DFT results

With DFT (LDA), we obtain for Tl$_2$FBr in R$\bar{3}$m a directionally averaged hole effective mass (harmonic mean) of 0.379 m_0.
Calculations on Mg4GeSe5 in I4/m with HISS yield a directionally averaged hole effective mass (harmonic mean) of 0.208 m_0, an arithmetic mean of the Voigt and Reuss shear moduli of 44.88 GPa, an aggregate Young's modulus Y (VRH) of 110.2 GPa, a Γ-point frequency of the computational cell's topmost phonon branch of 237.9 cm⁻¹, a Poisson's ratio from the Hill-averaged bulk and shear moduli of 0.228 and a polycrystalline longitudinal sound velocity of 5.319 km s⁻¹.